First-principles data

ε-Ag3Sn (space group Pmmn), +2% biaxial strain in the (100) plane / HSE / calculated band gap 0.00 eV; vs measured: unstrained Ag3Sn (Pmmn): band gap 0 eV (a metal, no gap)
CaIrPb2 (space group #63) / HSEsol / calculated band gap 0.00 eV
SrP6 (space group #221) / HSE / calculated band gap 0.00 eV
CdAuF5 (space group P-1) / HSE / calculated band gap 4.20 eV
ZnSnO2 (space group Imma) / evGW0@r²SCAN / calculated band gap 2.66 eV
In3Se2S (space group #156), P = 1.5 GPa / optB88-vdW / calculated band gap 0.50 eV
Si3C2Sn (space group P3m1), at 4 GPa / HSE / calculated band gap 0.00 eV
VMo2 (space group #139) / HSE / calculated band gap 0.00 eV
Co2Al3 (space group #139), P = 1.5 GPa / GGA-PBEsol / calculated band gap 0.00 eV
Nb5V2 (space group R-3m) / HSE / calculated band gap 0.00 eV
In4AgAl3 (space group #123) / GGA-PBEsol / calculated band gap 0.00 eV
NbMoCo (space group #8), P = 7.5 GPa / r²SCAN+rVV10 / calculated band gap 0.00 eV
Ni2Ag2In5Bi (space group P3m1), at 1 GPa / r²SCAN / calculated band gap 0.00 eV
C7H4NiO2S7 (space group #15), P = 1 GPa / r²SCAN / calculated band gap 0.61 eV
V3CrC4 (space group #123) / r²SCAN+rVV10 / calculated band gap 0.00 eV
BaMn2PSb (space group I4mm), spins ferromagnetic / DFT-LDA / calculated band gap 0.00 eV
RhNi2Cu2Al5 (space group #99), ε_biax = +1% in the (001) plane / HSE / calculated band gap 0.00 eV
Ca2MgCu2 (space group #71) / DFT-LDA / calculated band gap 0.00 eV
HgMg2Zn2SeTe4 (space group Cm), +1% biaxial strain in the (010) plane / HSE / calculated band gap 1.06 eV
Ta7W (space group #65), +1% [100] uniaxial strain / GGA-PBEsol / calculated band gap 0.00 eV
Zr5Si4 (space group R-3m), +1.5% biaxial strain in the (0001) plane / SG4 / calculated band gap 0.00 eV
LiNbO3-type ZnSnO3 (space group R3c), +3.6% uniaxial strain along [1-100], other dimensions held / DSH / calculated band gap 3.63 eV; vs measured: unstrained ZnSnO3 (R3c): band gap 3.4 eV
BeHgZn3Se5 (space group #44) / SCAN+rVV10 / calculated band gap 1.20 eV
AuNCO (space group #63), P = 8 GPa / M06-SX / calculated band gap 1.74 eV